Computed values

1. Li₇Au₂ [P-3m1, No. 164]: r2SCAN meta-GGA density 5.23 g/cm³, decomposition energy ΔE_d (compound minus competing phases) 10 meV/atom, E_coh per atom 2.33 eV per atom, electronic density of states at the Fermi level N(E_F) 0.35 per eV per atom
2. CuGaGeS4 [I-4], (001) surface, slab: large: the study of adsorption in HSE06+D4 (starting from r2SCAN's structures) CO adsorption energy (HSE06+D4) -0.82 eV